Simulation summary

[r²SCAN] VMo₅Si₂ (P4̄m2): ε″ (interband, 3 eV) = 26, ε″ (interband, 5 eV) = 11